We ran r²SCAN+rVV10 on BaIn3Bi in I4mm, no. 107 (remark: elastically unstable) and found that its mass density is 7.09 g/cm^3.
We ran r²SCAN+rVV10 on Y2AgAuSe4 in P-6m2, no. 187 and found that its mass density is 5.55 g/cm^3.
When Ba2Ca2Mg3 in Cmmm is calculated with r²SCAN, the mass density is 2.57 g/cm^3.
We ran r²SCAN on Ag9GaS6 in P1, no. 1 and found that its mass density is 6.49 g/cm^3.
When La2CrN4 in Pnma is calculated with r²SCAN, the mass density is 6.28 g/cm^3.
We ran r²SCAN on Nb2Ge in P4/nmm, no. 129 (remark: elastically unstable) and found that its mass density is 8.32 g/cm^3.
We ran r²SCAN+rVV10 on InSb3S6 in Cmc21, no. 36 and found that its mass density is 4.28 g/cm^3.
When Ba2Au3GaGe4 in P-4m2, no. 115 is calculated with r²SCAN, the mass density is 8.97 g/cm^3.
When La3Cu4P4 in Immm, no. 71 is calculated with r²SCAN, the mass density is 6.57 g/cm^3.
When Al3B28 in P1, no. 1 is calculated with r²SCAN, the mass density is 2.62 g/cm^3.
We ran r²SCAN on strontium niobium oxynitride in Ima2, no. 46 and found that its mass density is 5.59 g/cm^3.
We ran r²SCAN+rVV10 on BaSn3S4 in Cmcm, no. 63 and found that its mass density is 4.60 g/cm^3.
We ran r²SCAN on Sr2AgIn4Ga3 in P-4m2, no. 115 and found that its mass density is 6.36 g/cm^3.
We ran r²SCAN on BaLaCuO3 in Cmcm, no. 63 (remark: elastically unstable) and found that its mass density is 5.65 g/cm^3.
We ran r²SCAN on Sr2Pt4In3Ge in P-4m2 and found that its mass density is 10.1 g/cm^3.
We ran r²SCAN on BaMnN2 in Cmce, no. 64 and found that its mass density is 5.69 g/cm^3.